DFT results

wurtzite MgSe (space group P63mc) | DD-r2SCANH with spin-orbit coupling | calculated band gap 4.5 eV; vs measured: MgSe (zinc blende, F-43m): band gap = 4.05 eV (300 K)
intermetallic Sr3RhZn3 (space group C2/m, No. 12), (20-1) facet | r²SCAN | adsorption energy of O by r2SCAN -1.94 eV | adsorption energy of CO by r2SCAN -1.87 eV | adsorption energy of O less that of CO by r2SCAN -0.068 eV